Calculated properties

## sapphire (Al2O3), gallium replacing aluminum neighboring silicon replacing aluminum (Ga_{Al}–Si_{Al}), charge +1, C1 symmetry, atom: the defect's Si, with 6 O as neighbours
PBEsol at r²SCAN's lattice results
single-atom (Einstein) wavenumber (stiffest axis, with all other atoms held): 532 cm-1

## 4H-CSi (No. 186), magnesium replacing silicon neighboring sulfur replacing carbon (Mg_{Si}–S_{C}), 4H polytype, charge +1, C3v symmetry, atom: the defect's Mg, with 4 C and 1 S as neighbours
r²SCAN results
remark: a nearby empty level may soften the modes too much
single-atom (Einstein) wavenumber (stiffest axis, with all other atoms held): 438 cm-1
single-atom (Einstein) wavenumber (middle axis, with all other atoms held): 393 cm-1
single-atom (Einstein) wavenumber (softest axis, with all other atoms held): 338 cm-1